Calculated properties

trigonal ordered HgTe₀.₂Se₀.₈ (P3m1, #156) by r²SCAN+rVV10 → density 7.97 g/cm^3, energy relative to competing phases 34 meV/atom, cohesive energy per atom 1.90 eV per atom, density of states at the Fermi level 0.03 per eV per atom
hexagonal TaFeGe (P-62m, #189) by r2SCAN meta-GGA → density 11.90 g/cm^3, energy relative to competing phases -16 meV/atom, cohesive energy per atom 5.75 eV per atom, density of states at the Fermi level 0.46 per eV per atom
monoclinic HoRh₃As₂ (C2/m, #12) by r2SCAN meta-GGA → volume per atom 16.6 Å3/atom
SrO3 (Aea2) by HSE06 hybrid DFT → calculated direct band gap 4.46 eV, calculated band-gap energy (incl. SOC) 4.46 eV
orthorhombic Mn₃FeGe₂ (Ibam, #72), (010) facet by r2SCAN meta-GGA → workfunction 4.14 eV
orthorhombic dibarium silicate (Pnma, #62) by r²SCAN+rVV10, averaged at 300 K → average hole effective mass 3.65 mₑ
YAl3N4 (Cm), interstitial Ni by DFT-LDA → binding energy for single-Ni insertion -1.72 eV, V(host + one Ni atom) − V(host) 18.1 Å³, change in total magnetization of the cell upon insertion of one Ni atom 0.00 μB
rhombohedral Sc₅Hf₃N₈ (R-3m, #166) by r²SCAN, quasi-harmonic to first order → r²SCAN orientation-averaged coefficient of linear thermal expansion at room temperature 6.8 10⁻⁶/K, average linear thermal expansion coefficient from 300 to 1000 K calculated with r2SCAN 8.1 10⁻⁶/K, average Grüneisen parameter at room temperature (r2SCAN) 1.69, r2SCAN thermal pressure coefficient at room temperature 4.69 MPa/K
tetragonal Ga₄SnSb₂Te (I-4, #82), (102) facet by HSE06, as a correction to r²SCAN+rVV10 → IP_HSE06 4.67 eV, E_vac − E_CBM (HSE06, most stable face) 3.94 eV
orthorhombic BaTeS₃ (Pnma, #62) by r²SCAN+rVV10 → bulk modulus B0 31 GPa
TaZn2Al (P4/mmm) by r2SCAN meta-GGA → density 9.43 g/cm^3, energy relative to competing phases 43 meV/atom, cohesive energy per atom 3.83 eV per atom, density of states at the Fermi level 0.20 per eV per atom
orthorhombic MgSnAsP (I2₁2₁2₁, #24) by HSEsol → calculated band gap 1.71 eV